Calculated properties

r²SCAN predicts that V5Ru6Ir (space group Immm) has a DOS at the Fermi level (SOC included) of 0.75 per eV per atom and a cohesive energy per atom with spin-orbit coupling (SOC) of 5.80 eV/atom. r²SCAN gives Ba2HfTaO6 (space group Fm-3m, no. 225) a DOS at the Fermi level (SOC included) of 0.21 per eV per atom. r²SCAN predicts that La3NiRh2InSn2 (space group Amm2, no. 38) has a DOS at the Fermi level (SOC included) of 0.70 per eV per atom. r²SCAN+rVV10 gives PaUSb4 (space group P4mm, no. 99) a DOS at the Fermi level (SOC included) of 0.83 per eV per atom. r²SCAN gives Ho3Ir2Ge3 (space group Cmcm, no. 63) a DOS at the Fermi level (SOC included) of 0.35 per eV per atom. r²SCAN predicts that Hf4WIn3 (space group P4/mmm, no. 123) has a DOS at the Fermi level (SOC included) of 0.74 per eV per atom. r²SCAN gives MnCu2Au5 (space group Pbam, no. 55) a DOS at the Fermi level (SOC included) of 0.30 per eV per atom. r²SCAN+rVV10 gives K2U2HfTe6 (space group C2/m, no. 12) a DOS at the Fermi level (SOC included) of 0.13 per eV per atom. r²SCAN predicts that La13Au2 (space group P-1, no. 2) has a DOS at the Fermi level (SOC included) of 1.21 per eV per atom. r²SCAN gives HfNbCu2Sn4 (space group P4mm, no. 99) a DOS at the Fermi level (SOC included) of 0.23 per eV per atom. r²SCAN predicts that La4Ir2S (space group C2/m, no. 12) has a DOS at the Fermi level (SOC included) of 0.57 per eV per atom and a cohesive energy per atom with spin-orbit coupling (SOC) of 5.55 eV/atom. r²SCAN gives ScHfZrIn (space group P4/nmm, no. 129) a DOS at the Fermi level (SOC included) of 0.87 per eV per atom.